When P substituting for Si at the (101) twin boundary in C54 TiSi2 (one solute atom per 0.80 nm², with a the shortest axis and c the longest) is calculated with RPBE (remark: not checked against measurements), the change in Griffith work of interfacial separation per solute atom (Rice-Wang, negative if embrittling), solute at the energetically preferred site on either fracture surface is -0.66 eV.
When Se_S in a puckered GeS single layer without substrate is calculated with r2SCAN+rVV10 (remark: depends on the cell's size; the carrier is lower when delocalised; such values missed their lab check), the (1+/0) level relative to the valence band maximum is -0.99 eV, the (1+/0) level's depth below the conduction band minimum is 2.97 eV and the ε(+1/0) − E_vac is -6.33 eV.
We ran HSE06 + transition-state theory with a kT/h prefactor on an In dangling-bond defect (two In–P back bonds, one In–O) in the interfacial region of HfO2 on In-terminated InP(001) (0.9 Å into the InP from interface 2, the lower cation-terminated (001) face of InP against HfO2, total charge 0, reaction: In-H → bare In + H in a nearby bond) (remark: one path at one site in one model; the bonds that change differ from those named; not checked against measurements) and found that its log10 of the ZPE-corrected forward rate constant in s⁻¹ at 125 °C is -10.0 and its log10 of the ZPE-corrected forward rate constant in s⁻¹ at 400 °C is -0.4.
We ran RPBE//r2SCAN+rVV10 on the removal of one surface atom as H2O(g) on hydroxylated α-Al2O3(1-102), with 4.1 terminal OH and 4.1 bridging OH per nm², after adsorbing 0.8 HF per nm² (surface unit cell of 1.22 nm²) (remark: not checked against measurements; an upper bound; the starting surface has a lower form) and found that its removal energy at the easiest site found, with any ligands taken from the surface is 1.17 eV.
When the gas-phase reaction MoH2Cp2 + SiCl(OSiH3)3 → MoHCp2Cl + SiH(OSiH3)3 (second reactant: a molecular model of a chloride; surface modeled: silica) is calculated with transition-state theory with Eckart tunneling on ωB97M-V//ωB97X-D3(BJ) (remark: not checked against measurements; another path may be far faster), the log10 of the per-collision reaction probability at 100 °C in the high-pressure limit is -27.4, the log10 of the per-collision reaction probability at 200 °C in the high-pressure limit is -23.1, the log10 of the per-collision reaction probability at 300 °C in the high-pressure limit is -20.3 and the log10 of the per-collision reaction probability at 400 °C in the high-pressure limit is -18.3.
When the reaction Al(acac)(CH3)* → Al(CH3)* + acac* on Al/Cu-terminated θ-CuAl2(101) (acac: acetylacetonate) is calculated with optB88-vdW//rev-vdW-DF2 (remark: this method puts whole depositions too far uphill), the energy of reaction with all species adsorbed separately is 0.94 eV.
We ran harmonic transition-state theory on rev-vdW-DF2 on the reaction Co(CO)4* → Co(CO)3* + CO* on Si-terminated CoSi2(111) precovered with 3.6 CO per nm² (1.12 nm² surface supercell) (remark: this method missed its lab check on clean surfaces' barriers; the barrier may be far too high, as the top wasn't joined to the reactant; no saddle, as the path falls straight to the products; may be too fast, as any rise to the separated fragments isn't counted) and found that its log10 k_fwd (s⁻¹) at 200 °C is 8.6, its log10 k_fwd (s⁻¹) at 300 °C is 9.4 and its log10 k_fwd (s⁻¹) at 400 °C is 10.0.
When the gas-phase dissociative electron attachment e⁻ + SbH2(NEt2) → SbH(NEt2) + H⁻ is calculated with r2SCAN-D4//ωB97X-D3(BJ) (remark: not checked against measurements), the thermochemical threshold at 0 K is 1.83 eV.
We ran DFT (r2SCAN) on an O atom (bonded to 4 Zn; to 5 Zn without the defect; 3.51 Å from the defect) at interstitial H (charge +1; as a hydroxyl; nearest metals Zn at 2.4 Å, Zn at 2.6 Å, Zn at 2.6 Å, Zn at 2.8 Å and Zn at 2.9 Å) in non-crystalline In-Zn oxide of metal composition In:Zn = 1:5 (remark: such values missed their lab check; a learned potential made the glass; includes a lasting rearrangement of the glass) and found that its nuclear quadrupole coupling constant C_Q of ¹⁷O is -1.94 MHz and its EFG asymmetry parameter η is 0.82.
We ran r2SCAN+rVV10 on the reaction PHC(CH3)3* → PC(CH3)3* + H* (decomposition of an adsorbed fragment; the group's H moves to a surface Ge atom that is three or more bonds from its site, and its P atom bonds to a surface Si atom that is two bonds from its site) at the two atoms of one dimer (Si-PHC(CH3)3 and Si-H) on otherwise clean Si0.5Ge0.5(001)-(2×1) coherently strained to Si (−2.0% strain) (surface cell area 2.36 nm²) (remark: not checked against measurements; one random arrangement of the alloy) and found that its reaction energy (ΔE_rxn) is -0.15 eV and its reaction energy into the product at the optimal site identified is -0.42 eV.
We ran DFT (PBEsol) on Si diffusion along the Σ5 (310)[001] symmetric tilt grain boundary in fcc Ir (remark: the same calculation in r2SCAN missed its lab check) and found that its substitutional Si energy relative to the most stable Si site there is 0.00 eV, its E(Si_Ir + V_Ir pair) − E(most stable Si state there) is 1.40 eV and its relative energy of the Si interstitial or interstitialcy, referenced to the most stable Si state there is 0.03 eV.
We ran LAK on r2SCAN geometries on an O atom (bonded to 2 Ga and 1 Zn; 2.79 Å from the defect) at an O vacancy holding one H (charge -1; as H on metal; the missing O was bonded to 2 Ga and 2 Zn; nearest metals Ga at 1.6 Å, Ga at 2.1 Å, Zn at 2.4 Å, Zn at 3.3 Å and Zn at 3.4 Å) in amorphous Ga-Zn oxide (Ga:Zn = 2:1) (remark: such values missed their lab check; a learned potential made the glass; metals trap two of the electrons; includes a lasting rearrangement of the glass) and found that its nuclear quadrupole coupling constant C_Q of ¹⁷O is 4.63 MHz.
We ran PBEsol ΔSCF on r2SCAN+rVV10 geometries on a Si atom (bonded to 3 Cl and Si) of intact adsorbed Si2Cl6 on bare, unpassivated (-111) surface of the monoclinic polymorph of HfO2 (θ = 0.76 nm⁻²) (remark: its lab check passed, but had no case like this; at best metastable, as a reacted form is lower) and found that its BE(Si 2p3/2) relative to E_vac of the surface prior to adsorption (single-line experimental calibration) is 107.47 eV.
We ran rev-vdW-DF2//r2SCAN+rVV10 on the reaction Y* + 3 HCl(g) + 2 N2H4(g) → Y vacancy holding 3 H + YCl3(N2H4)2(g) at a top Y atom (originally bonded to 5 O) on clean Y2O3(111) slab with the bixbyite structure (surface unit cell of 1.94 nm²) (remark: not checked against measurements) and found that its net reaction energy per atom removed is -2.85 eV.
We ran r2SCAN+rVV10//rev-vdW-DF2 on the formation of 2 NH2* from N2H4* on Mo(110) at a precoverage of 12.5 CO nm⁻² (1.12 nm² surface supercell) (remark: the same calculation in rev-vdW-DF2 missed its lab check on clean surfaces' barriers) and found that its reaction barrier measured from the adsorbed reactant is 1.57 eV, its reverse barrier referenced to the products adsorbed separately is 3.37 eV and its change in transition-state energy from the clean surface, with both energies relative to the gas is 0.92 eV.
When Ni at the Σ3(111)[1-10] coherent twin boundary in fcc Rh (occupying Rh lattice sites, 5.33 solutes per nm²) is calculated with r2SCAN + Landauer transport (remark: this method missed its lab check on pure metals' clean boundaries; what a magnetic solute adds depends strongly on the functional; the functionals differ on the solute's moment; may not be converged), the RA_↑ is 0.615 fΩ m² and the specific resistance, ↓ spin channel only is 0.321 fΩ m².
We ran r2SCAN molecular dynamics on one impact of a neutral 5 eV H atom on initially clean buckled-dimer Si(100)-p(2×2) with 13.5 F atoms added per nm² (incident along the surface normal, aim point 0.1 Å from the topmost Si, trajectory 1.30 Å from one F (0.8 Å above the top) and 1.50 Å from another F (0.6 Å above the top), T = 0 K) (remark: one trajectory, not a mean) and found that its kinetic energy of the remaining atoms at the end of the simulation (85 fs) is 0.31 eV, its potential energy change at the end of the simulation (85 fs) is 0.19 eV and its energy extracted by the damping forces emulating the rest of the solid over the whole 85 fs run is 0.00 eV.
When CH3C(O)CHCHCHCH(ads) → CH2C(O)CHCHCHCH(ads) + H(ads) on the Pt(111) surface is calculated with r2SCAN+rVV10//rev-vdW-DF2 (remark: the same calculation in rev-vdW-DF2 missed its lab check), the reaction barrier measured from the adsorbed reactant is 0.81 eV.
When platinum interstitial migration in α-CaF2 (path: the lowest for long-range travel, charge 0) is calculated with hybrid DFT (HSE06) (remark: not checked against measurements), the migration barrier is 0.80 eV.
We ran TASK on H_i near the interfaces of HfO2 with a SiO2 interlayer on Si(110) (0.1 Å into the Si from interface 1, the upper (110) face of Si against SiO2, bonded to 1 O at charge +1, bonded to 1 Si at charge -1) (remark: one site in one model; a metastable level in HSE06; its rebonding leaves an atom further out short of a bond; its depth differs with its charge; the same calculation in HSE06 missed its lab check) and found that its defect level (+1/0) above E_V of silicon is 0.76 eV.
When MgZnO2:Zr (space group Pmc2₁) with Zr substituting 6.25% of Mg, [Zr_Mg] = 1.3×10²¹ cm⁻³ (atomically ordered alloy, neutral dopants on a regular lattice, r2SCAN cell of the dopant-free crystal, SOC off) is calculated with LAK on r2SCAN geometries (remark: not checked against measurements), the M_rms·V_cell for dopant scattering of electrons (q = 0.74 Å⁻¹, states 1.26 eV from E_c) is 44 eV Å³.
When bismuth substituting for tellurium in zinc-blende CdTe is calculated with DD-RSH-CAM (remark: this method missed its lab check on levels), the emission linewidth at room temperature for electron capture by the 0 charge state is 0.32 eV.
We ran ωB97X-D3(BJ) on the gas-phase oxygen transfer Ir(hfac)(CO) + N2O → IrO(hfac)(CO) + N2 (hfac: hexafluoroacetylacetonate) and found that its reaction entropy change ΔS at 298 K and a pressure of 1 bar is 8.8 J/(mol K) and its zero-point energy correction to the reaction enthalpy is -9.1 kJ/mol.
When the oxidation of the Si–Ge bond in the SiGe cluster model SiH(OH)2-GeH3 by ClO⁻ in water (3 additional explicit water molecules, 1 M etchant, single-step oxidation, alternative to the lowest pathway found) is calculated with LC-ωPBE-D3(BJ)/SMD//B3LYP-D4 (remark: this method missed its lab check; only the oxidant's O transfer was searched, and its Cl transfer may be much faster; ωB97M-V's barriers for Ge and SiGe are far above those from measured etch rates), the overall free-energy barrier ΔG‡ (25 °C, largest climb from the reactants or any earlier minimum) is 45.0 kJ/mol.
We ran transition-state theory on RPBE//r2SCAN+rVV10 on the reaction O-H* + BCl3 + H2O → O-BCl2* + HCl + H2O (first ligand exchange) on α-cristobalite SiO2(101) with 4.9 single silanols per nm² (1.63 nm² cell) (remark: r2SCAN+rVV10 missed its lab check on barriers) and found that its log10 of the rate constant of crossing the barrier from an intermediate in s⁻¹, 100 °C is 11.0, its log10 of the rate constant of crossing the barrier from an intermediate in s⁻¹, 200 °C is 11.6 and its log10 of the rate constant of crossing the barrier from an intermediate in s⁻¹, 300 °C is 12.1.
When an O atom (bonded to C, and to Si of the surface) of intact adsorbed HCHO on bare NiSi (010) substrate (Pnma axes, b < a, c) (θ = 0.89 nm⁻²) is calculated with RPBE ΔSCF on r2SCAN+rVV10 geometries (remark: its lab check passed, but had no case like this; the thin slab distorts; the surface is metastable, as it has a lower form), the O 1s core-level binding energy (CLBE, Fermi-level reference, aligned to one measured peak) is 531.07 eV.
We ran DD-r2SCAN on vanadium substituting for gallium in zinc-blende GaP in F-43m (net magnetization 2 μB (q = 0), 3 μB (q = -1)) and found that its generalized coordinate change ΔQ, charge states 0/-1 is 2.01 amu^½ Å and its peak atomic displacement for the 0/-1 charge-state pair is 0.18 Å.
When H interstitial in amorphous In-Ti-O (In:Ti = 5:1) (E_F at CBM, ½H2 as reference state, 155-atom structure no. 6) is calculated with hybrid DFT (HSE06) (remark: a learned potential made the glass; not checked against measurements; includes a lasting rearrangement of the glass), the formation energy of a hydroxyl with two nearby trapped electrons at the most stable site in charge state -1 is -0.16 eV.
When a defect pair of a silicon vacancy defect and sulfur substituting for carbon in 4H-SiC (at the h site of Si and the k site of C, spin moment 1 μB in charge state +1 and 2 μB in charge state 0) is calculated with HISS (remark: the spin is unsure; may be a broken-symmetry spin state; other motions may carry the capture; such barriers missed their lab check, and real ones can be far lower), the Marcus activation energy for electron capture by the defect in charge state +1 is 1.20 eV.
We ran r2SCAN+rVV10 on SiHCl3 adsorbed on the clean Al(111) surface (molecular adsorption, coverage 0.91 nm⁻²) (remark: this method missed its lab check; partly dissociated, with a bond stretched by over 18%; at best metastable, as a reacted form is lower in r2SCAN+rVV10) and found that its E_ads (negative for stable adsorption) is -0.69 eV.
When gaseous GaMe(nPr) (name: methyl(propyl)gallium) is calculated with binary-encounter-Bethe (BEB) theory on G0W0 levels//ωB97X-D3(BJ) (remark: not checked against measurements), the electron ionization (EI) cross-section peak energy is 70 eV.
We ran ωB97X-D3(BJ) on the gas-phase silylation reaction VCl4 + Si2H6 → V(SiH3)Cl3 + SiH3Cl and found that its newly formed V–Si bond distance in product 1 is 2.44 Å, its MBO of the newly formed V–Si bond in product 1 is 0.93, its Hirshfeld charge of V in the first product is 0.27 e, its distance between the newly bonded Si and Cl atoms in the second product is 2.05 Å, its Mayer bond order of the new Si-Cl bond in the second product is 1.13 and its Si Hirshfeld charge (product 2) is 0.34 e.